Simulation summary

Calculations on the (110) surface of monoclinic AuSbTe in C2/c, #15 (4.2 Å film) with hybrid DFT (HSE06) yield a mean distance to the nearest neighbour of 2.695 Å, a distance between the film's outermost nuclei of 3.094 Å and a shortest distance between two atoms of 2.676 Å.
Calculations on orthorhombic Mg₃PdAu₅Zn₃ in Imm2, #44 with hybrid DFT (HSE06) yield a theoretical band gap of 0.00 eV.
With rev-vdW-DF2, we obtain for a neutral interstitial H atom in rhombohedral Sc₆NbO₁₂ in R3̄, #148 (38-atom cell, from the pure elements) (remark: doubtful: it includes the strain energy of another functional's geometry) a formation energy of -1.90 eV.
With DFT (r2SCAN), we obtain for a neutral Fe monovacancy (site 1 of 3) in orthorhombic Fe₅NiB₆ in Amm2, #38 (36-atom cell) a density of states within about 0.4 eV of the Fermi level of 0.497 states/eV per atom, a spin polarisation near the Fermi level of -28.10 %, a net spin moment of the cell of 19.5 μB and a largest spin moment on one atom of 1.853 μB.